[PBE0-D3(BJ)/SMD//B3LYP-D4 with no outer waters] aqueous conversion of [TiO(C6H5O3)(OH)3]²⁻ (distorted octahedral, singlet, ligand bound by 1 carbonyl O and 1 phenolic O) to [TiO(C6H5O3)(OH)3]²⁻ (trigonal bipyramidal, singlet, ligand bound by 1 phenolic O), ligand, in any protonation state: maltolate (remark: not checked against measurements): ΔG°(25 °C) = 10.2 kJ mol⁻¹
[ωB97M-V/SMD//B3LYP-D4 with no outer waters] the aqueous conversion of [Ti(C3H2O4)(H2O)4]⁺ (octahedral, doublet, ligand bound by 2 carboxyl O) to [Ti(C3H3O4)(OH)(H2O)4]⁺ (octahedral, doublet, ligand bound by 1 carboxyl O, protonated at carboxyl O), balanced by liquid water; ligand, in any protonation state: malonate (remark: not checked against measurements): ΔG°(25 °C) = 14.1 kJ mol⁻¹
[PBE0-D3(BJ)/SMD//B3LYP-D4 with no outer waters] aqueous conversion of [La(C2H5O7P2)(H2O)5] (distorted dodecahedral, singlet, ligand bound by 3 phosphoryl O, protonated at alcohol O and phosphoryl O) to [La(C2H5O7P2)(H2O)7] (tricapped trigonal prismatic, singlet, ligand bound by 2 phosphoryl O, protonated at alcohol O and phosphoryl O), balanced by liquid water; ligand, in any protonation state: 1-hydroxyethane-1,1-diphosphonate (remark: not checked against measurements): ΔG°(25 °C) = 14.8 kJ mol⁻¹
[ωB97M-V/SMD//B3LYP-D4 with no outer waters] aqueous conversion of [CeF3(H2O)4] (distorted pentagonal bipyramidal, doublet) to [CeF3(H2O)2] (trigonal bipyramidal, doublet), balanced by liquid water (remark: not checked against measurements): ΔG°(25 °C) = -5.0 kJ mol⁻¹